Simulation summary

With r2SCAN+rVV10, we obtain for Ca₂LaScSe₄ (space group P2/m) a wavelength of the dip in reflectivity of 500 nm and a dip reflectance of 10 %.

Calculations on Y₆P₂Se₃S (space group C2/m) with DFT (r2SCAN) yield a wavelength of the dip in reflectivity of 530 nm and a dip reflectance of 9 %.

Calculations on CaLaAu₂ (space group P2₁/m) with DFT (r2SCAN) yield a wavelength of the dip in reflectivity of 440 nm and a dip reflectance of 30 %.

With DFT (r2SCAN), we obtain for ScHf₂ (space group C2/c) a wavelength of the dip in reflectivity of 660 nm and a dip reflectance of 48 %.